{"formula": "Hg1 Mg1 Te2", "sg": "P-4m2, tetragonal", "case": "-1% biaxial strain in the (001) plane", "xc": "r2SCAN meta-GGA", "atomic volume [Å³/atom]": 34.4}